{"formula": "a-InGaZnO (In:Ga:Zn = 5:1:3)", "case": "Zn atom (bonded to 4 O; 3.82 Å from the defect) at an O vacancy (charge +2; the missing O was bonded to 3 In and 1 Zn; nearest metals Zn at 2.2 Å, In at 2.4 Å, In at 2.5 Å, In at 2.6 Å and In at 3.0 Å)", "xc": "HSE06 on r2SCAN geometries", "remark": "such values missed their lab check; a learned potential made the glass", "C_Q(⁶⁷Zn) [MHz]": -20.9}
{"formula": "protolysis transition state (Al(CH3)2Cl + (CH3)3CNH2 → Al((CH3)3CNH)(CH3)Cl + CH4, gas phase)", "case": "singlet path", "xc": "ωB97X-D3(BJ)", "interatomic distance R(Al-C) of the cleaving bond [angstrom]": 2.15, "Mayer bond order of the scissile aluminum–carbon bond": 0.61, "interatomic distance R(H-N) of the cleaving bond [angstrom]": 1.37, "Mayer bond order of the scissile hydrogen–nitrogen bond": 0.34, "interatomic distance R(Al-N) of the incipient bond [angstrom]": 1.89, "Mayer bond order of the incipient Al···N bond": 0.75}